r²SCAN+rVV10 gives C₁₆H₁₂Cl₂HgN₄O₂ in P1̄ a shear modulus μ of 5.3 GPa, an E of 14.0 GPa, a Poisson's ratio (μ) of 0.33, a mass density of 2.36 g/cm^3, a modulus of hydrostatic compression of 12.2 GPa and a universal anisotropy of 7.1. DFT (r2SCAN) predicts that GaRh₄ZrMg₂ in P4/mmm has a shear modulus μ of 79.1 GPa, an E of 205 GPa, a Poisson's ratio (μ) of 0.29, a mass density of 8.61 g/cm^3, a modulus of hydrostatic compression of 167 GPa and a universal anisotropy of 0.03. DFT (r2SCAN) gives Sc2AuGa3 in P3m1 a shear modulus μ of 58.1 GPa, an E of 145 GPa, a Poisson's ratio (μ) of 0.25, a mass density of 7.51 g/cm^3, a modulus of hydrostatic compression of 94.1 GPa and a universal anisotropy of 0.25. DFT (r2SCAN) gives RhBiSr₃O₆ in R3̄c a shear modulus μ of 56.8 GPa, an E of 146 GPa, a Poisson's ratio (μ) of 0.29, a mass density of 6.92 g/cm^3, a modulus of hydrostatic compression of 112 GPa and a universal anisotropy of 0.28. r²SCAN+rVV10 gives BaAl2Se4 in Cccm a shear modulus μ of 19.5 GPa, an E of 48.9 GPa, a Poisson's ratio (μ) of 0.26, a mass density of 4.21 g/cm^3, a modulus of hydrostatic compression of 32.5 GPa and a universal anisotropy of 0.38. Experiment gives BaAl2Se4 (P4/nnc) a density of 4.18 g/cm³ (directly measured density). DFT (r2SCAN) predicts that Sr(N3)2 in Fddd has a shear modulus μ of 19.1 GPa, an E of 49.8 GPa, a Poisson's ratio (μ) of 0.30, a mass density of 2.73 g/cm^3, a modulus of hydrostatic compression of 39.0 GPa and a universal anisotropy of 0.76. Experimentally, Sr(N3)2 (Fddd) has a density of 2.73 g/cm³ and a bulk modulus of 26 GPa. r²SCAN+rVV10 gives C₂₁H₃₀CuF₆Sb in R3 a shear modulus μ of 4.9 GPa, an E of 13.2 GPa, a Poisson's ratio (μ) of 0.34, a mass density of 1.96 g/cm^3, a modulus of hydrostatic compression of 14.0 GPa and a universal anisotropy of 1.5. DFT (r2SCAN) predicts that CrHfAs₂ in P3̄m1 has a shear modulus μ of 71.2 GPa, an E of 174 GPa, a Poisson's ratio (μ) of 0.23, a mass density of 8.54 g/cm^3, a modulus of hydrostatic compression of 106 GPa and a universal anisotropy of 0.47. DFT (r2SCAN) predicts that Sb2O5 in C2/c has a shear modulus μ of 89.1 GPa, an E of 223 GPa, a Poisson's ratio (μ) of 0.25, a mass density of 6.65 g/cm^3, a modulus of hydrostatic compression of 150 GPa and a universal anisotropy of 0.83. Experimentally, Sb2O5 (C2/c) has a density of 6.7 g/cm³. DFT (r2SCAN) gives InTi₂N in R3̄m a shear modulus μ of 81.5 GPa, an E of 206 GPa, a Poisson's ratio (μ) of 0.26, a mass density of 6.50 g/cm^3, a modulus of hydrostatic compression of 142 GPa and a universal anisotropy of 0.46. As measured, InTi2N (P63/mmc) has a density of 6.54 g/cm³ (theoretical density from lattice parameters). DFT (r2SCAN) predicts that BaRuAl3 in Pm-3m has a shear modulus μ of 53.8 GPa, an E of 131 GPa, a Poisson's ratio (μ) of 0.22, a mass density of 4.72 g/cm^3, a modulus of hydrostatic compression of 78.8 GPa and a universal anisotropy of 1.2. DFT (r2SCAN) predicts that WPb₂O₅ in C2/m has a shear modulus μ of 16.2 GPa, an E of 42.1 GPa, a Poisson's ratio (μ) of 0.30, a mass density of 7.98 g/cm^3, a modulus of hydrostatic compression of 33.5 GPa and a universal anisotropy of 2.1. DFT (r2SCAN) predicts that Pt₃Co₂ in I4/mmm has a shear modulus μ of 98.6 GPa, an E of 260 GPa, a Poisson's ratio (μ) of 0.32, a mass density of 17 g/cm^3, a modulus of hydrostatic compression of 236 GPa and a universal anisotropy of 0.97. DFT (r2SCAN) predicts that Ni8As2P in C2/m has a shear modulus μ of 49.9 GPa, an E of 138 GPa, a Poisson's ratio (μ) of 0.38, a mass density of 8.64 g/cm^3, a modulus of hydrostatic compression of 191 GPa and a universal anisotropy of 1.1. DFT (r2SCAN) predicts that SnRuNiMn in F4̄3m has a shear modulus μ of 72.4 GPa, an E of 191 GPa, a Poisson's ratio (μ) of 0.32, a mass density of 9.53 g/cm^3, a modulus of hydrostatic compression of 177 GPa and a universal anisotropy of 1.0. DFT (r2SCAN) predicts that In₃Au₃Y₂Ca in Amm2 has a shear modulus μ of 39.6 GPa, an E of 102 GPa, a Poisson's ratio (μ) of 0.29, a mass density of 9.25 g/cm^3, a modulus of hydrostatic compression of 81.6 GPa and a universal anisotropy of 0.99. DFT (r2SCAN) gives Hf2CoAl3 in P63/mmc a shear modulus μ of 105 GPa, an E of 252 GPa, a Poisson's ratio (μ) of 0.19, a mass density of 8.53 g/cm^3, a modulus of hydrostatic compression of 137 GPa and a universal anisotropy of 0.02. r²SCAN+rVV10 predicts that ScTe₅ in Cmcm has a shear modulus μ of 11.9 GPa, an E of 30.7 GPa, a Poisson's ratio (μ) of 0.28, a mass density of 5.63 g/cm^3, a modulus of hydrostatic compression of 21.1 GPa and a universal anisotropy of 4.6. DFT (r2SCAN) gives Zr3SiC in Cmcm a shear modulus μ of 97.2 GPa, an E of 241 GPa, a Poisson's ratio (μ) of 0.24, a mass density of 6.04 g/cm^3, a modulus of hydrostatic compression of 155 GPa and a universal anisotropy of 0.44. DFT (r2SCAN) gives Co₄Mn₃Cr in I4/mmm a shear modulus μ of 105 GPa, an E of 258 GPa, a Poisson's ratio (μ) of 0.23, a mass density of 7.92 g/cm^3, a modulus of hydrostatic compression of 160 GPa and a universal anisotropy of 0.83. DFT (r2SCAN) gives PtPdGe in P6₃mc a shear modulus μ of 52.8 GPa, an E of 143 GPa, a Poisson's ratio (μ) of 0.36, a mass density of 13 g/cm^3, a modulus of hydrostatic compression of 158 GPa and a universal anisotropy of 0.62. DFT (r2SCAN) gives clinopyroxene ZnCaGe₂O₆ a shear modulus μ of 49.9 GPa, an E of 130 GPa, a Poisson's ratio (μ) of 0.30, a mass density of 4.82 g/cm^3, a modulus of hydrostatic compression of 104 GPa and a universal anisotropy of 0.42. DFT (r2SCAN) gives Ti₂SiN in P6₃/mmc a shear modulus μ of 122 GPa, an E of 303 GPa, a Poisson's ratio (μ) of 0.24, a mass density of 4.68 g/cm^3, a modulus of hydrostatic compression of 192 GPa and a universal anisotropy of 0.30. DFT (r2SCAN) predicts that V₆CN₃ in R3 has a shear modulus μ of 144 GPa, an E of 371 GPa, a Poisson's ratio (μ) of 0.29, a mass density of 6.08 g/cm^3, a modulus of hydrostatic compression of 294 GPa and a universal anisotropy of 0.13. r²SCAN+rVV10 gives Pt₂GeBi₃ in Pm a shear modulus μ of 34.6 GPa, an E of 93.0 GPa, a Poisson's ratio (μ) of 0.34, a mass density of 12.4 g/cm^3, a modulus of hydrostatic compression of 99.3 GPa and a universal anisotropy of 1.8. DFT (r2SCAN) predicts that Ni₄Ta₃Si₄ in Immm has a shear modulus μ of 110 GPa, an E of 284 GPa, a Poisson's ratio (μ) of 0.29, a mass density of 10.3 g/cm^3, a modulus of hydrostatic compression of 227 GPa and a universal anisotropy of 0.29. DFT (r2SCAN) predicts that PtPdNiSc in Pmmm has a shear modulus μ of 80.2 GPa, an E of 209 GPa, a Poisson's ratio (μ) of 0.30, a mass density of 11.4 g/cm^3, a modulus of hydrostatic compression of 177 GPa and a universal anisotropy of 0.43. DFT (r2SCAN) predicts that Zr₃Ge₂ in P4/mbm has a shear modulus μ of 85.5 GPa, an E of 210 GPa, a Poisson's ratio (μ) of 0.23, a mass density of 7.14 g/cm^3, a modulus of hydrostatic compression of 130 GPa and a universal anisotropy of 0.18. DFT (r2SCAN) gives Sc2CrIrO8 in Cmmm a shear modulus μ of 91.9 GPa, an E of 240 GPa, a Poisson's ratio (μ) of 0.31, a mass density of 5.78 g/cm^3, a modulus of hydrostatic compression of 201 GPa and a universal anisotropy of 2.4. r²SCAN+U gives β-sodium titanium pyrophosphate a shear modulus μ of 36.9 GPa, an E of 94.6 GPa, a Poisson's ratio (μ) of 0.28, a mass density of 3.05 g/cm^3, a modulus of hydrostatic compression of 68.7 GPa and a universal anisotropy of 0.81. DFT (r2SCAN) gives SrCaC₂O₆ in Pmc2₁ a shear modulus μ of 30.6 GPa, an E of 81.0 GPa, a Poisson's ratio (μ) of 0.32, a mass density of 3.34 g/cm^3, a modulus of hydrostatic compression of 76.4 GPa and a universal anisotropy of 0.85. DFT (r2SCAN) predicts that Ga₄NiCo₂Mn in R3̄m has a shear modulus μ of 51.0 GPa, an E of 138 GPa, a Poisson's ratio (μ) of 0.35, a mass density of 8.54 g/cm^3, a modulus of hydrostatic compression of 157 GPa and a universal anisotropy of 3.3.